formula	space group	system	method	remark	result
reaction Pt(MeCp)(CH3)2* → Pt(MeCp)(CH3)* + CH3* on Pt(111)	-	-	RPBE//rev-vdW-DF2	-	activation barrier from the adsorbed reactant 0.90 eV
OAc⁻ + Ge(OAc) fragmentation channel in DEA to gaseous Ge(OAc)2	-	-	ωB97M-V//ωB97X-D3(BJ)	not checked against measurements	thermochemical threshold energy at 0 K 1.02 eV
a-InGaO (In:Ga = 1:1)	-	O atom (bonded to 2 In and 1 Ga; 3.38 Å from the defect) at an O vacancy holding one H (charge -1; as H on metal; the missing O was bonded to 3 In; nearest metals In at 1.6 Å, In at 2.1 Å, Ga at 3.1 Å, In at 3.5 Å and In at 3.6 Å)	HSE06 on r2SCAN geometries	such values missed their lab check; a learned potential made the glass; it may ionize in a larger cell; metals trap two of the electrons, and in HSE06 such forms are almost never as stable as charge +1	quadrupole coupling C_Q of ¹⁷O 4.65 MHz
zinc-blende GaAs	F-43m	interstitial C	r2SCAN	-	distance from the C atom to its nearest neighbour, As (charge +1) 1.90 Å; distance from the C atom to its nearest neighbour, As (charge -1) 1.88 Å